At the DFT-r2SCAN level, copper metaphosphate in C2/c, monoclinic shows a modulus of rigidity (G) of 32 GPa and a Young's modulus of 81 GPa.
At the DFT-r2SCAN level, Zr2WCrB2N2 in Amm2, orthorhombic shows a modulus of rigidity (G) of 195 GPa and a Young's modulus of 473 GPa.
At the r²SCAN+rVV10 level, BaMgCo4P4 in P4/mmm, tetragonal shows a modulus of rigidity (G) of 64 GPa and a Young's modulus of 161 GPa.
According to DFT-PBEsol, TiVAs2 in P21/m, monoclinic has a modulus of rigidity (G) of 66 GPa and a Young's modulus of 170 GPa.
According to r²SCAN+U+rVV10, Cs2VO(SO4)2 in Cc, monoclinic has a modulus of rigidity (G) of 18 GPa and a Young's modulus of 47 GPa.
According to r²SCAN+U+rVV10, molybdenum tribromide in R-3c, rhombohedral has a modulus of rigidity (G) of 24 GPa and a Young's modulus of 61 GPa.
According to r²SCAN+rVV10, BaGeBi2 in I-42d, tetragonal has a modulus of rigidity (G) of 7 GPa and a Young's modulus of 20 GPa.
At the DFT-r2SCAN level, HfMn3Co3Ni in R-3m, rhombohedral shows a modulus of rigidity (G) of 97 GPa and a Young's modulus of 245 GPa.
At the DFT-r2SCAN level, manganese arsenide in R-3m, rhombohedral shows a modulus of rigidity (G) of 42 GPa and a Young's modulus of 105 GPa.
At the DFT-r2SCAN level, FePd2Se2 in Ibam shows a modulus of rigidity (G) of 33 GPa and a Young's modulus of 89 GPa.
According to r²SCAN+U, Ca4V3O7 in R-3, rhombohedral has a modulus of rigidity (G) of 94 GPa and a Young's modulus of 232 GPa.
At the r²SCAN+rVV10 level, Ga2V3S6 in P-3 shows a modulus of rigidity (G) of 41 GPa and a Young's modulus of 104 GPa.